Task: estimate the HSE03 result for a nanosheet of CdTiBr3Cl3 (remark: doubtful: it includes the strain energy of another functional's geometry).
Answer: enthalpy of mixing from the two-dimensional end members CdTiCl6 and CdTiBr6 of the same structure type -2.463 meV atom⁻¹

Task: estimate the DFT-PBEsol result for a sheet of CdTiBrCl5 (remark: doubtful: the cell and its end members may not have kept one structure).
Answer: enthalpy of mixing from the two-dimensional end members CdTiCl6 and CdTiBr6 of the same structure type -1.014 meV atom⁻¹